First-principles data

With HSE06 hybrid DFT, we obtain for a thin film exposing the (100) face of Ga2 O1 Sc4 (ca. 8 Å thick, in the ordered crystal's own setting, outermost Sc sites occupied by Al) a work function of 3.69 eV. Calculations on a (110) slab of Pt1 Rh1 W1 (space group Imm2, #44) (8.9 Å thin film) with HSE06 hybrid DFT yield a work function of 5.14 eV. With HISS, we obtain for a (110) slab of Ir8 Ru1 (space group I4/mmm, #139) (22.9 Å thin film) a work function of 5.84 eV. Calculations on a (101) slab of Ni4 Sn2 Sr1 (space group I4/mcm, #140) (5.5 Å thin film) with r2SCAN meta-GGA yield a work function of 3.63 eV. With mBEEF, we obtain for Bi substituting for Zr in a sheet of HfZrS2Se2 (25% Bi) a work function of 6.75 eV. Calculations on a (11-20) slab of Ni1 Pt3 (space group R-3m, #166) (6.8 Å thin film) with r2SCAN meta-GGA yield a work function of 4.85 eV. With HSE06 hybrid DFT, we obtain for a (110) slab of Au1 Ga1 Zn2 (space group P4/mmm, #123) (9.8 Å thin film) a work function of 4.32 eV. Calculations on the (101) surface of Ta2Al (space group I4/mcm) (5.9 Å film) with r2SCAN+SOC yield a work function of 4.22 eV. With BEEF-vdW, we obtain for a (101) slab of Cu3 O6 Sr2 Y1 (space group P4/mmm, #123) (7.1 Å thin film) a work function of 3.70 eV. With r2SCAN meta-GGA, we obtain for the (010) surface of Mo2N3 (space group Cm) (8.5 Å film) a work function of 4.18 eV. With DFT (PBEsol), we obtain for a (10-11) slab of Co1 Cu2 Pt2 (space group R-3m, #166) (9.2 Å thin film) a work function of 5.09 eV. With DFT (PBEsol), we obtain for a (110) slab of Cr1 Hf2 Rh1 (space group P4/mmm, #123) (6.8 Å thin film) a work function of 4.22 eV. Calculations on a (11-20) slab of Mo4 Nb1 Ta2 Ti1 (space group R-3m, #166) (6.8 Å thin film) with HSE06 hybrid DFT yield a work function of 4.74 eV. With DFT-LDA, we obtain for the (110) surface of RhCo3 (space group P4/mmm) (5.4 Å film) a work function of 4.90 eV. With TM, we obtain for a thin film exposing the (001) face of Al4 Ni1 Sc2 Si2 (ca. 9 Å thick, in the ordered crystal's own setting, outermost Sc sites occupied by Mg) (remark: doubtful) a work function of 3.29 eV. Calculations on a (001) slab of Ag2 Ba2 Ca3 (space group C2/m, #12) (8.8 Å thin film) with HSE12s yield a work function of 2.77 eV.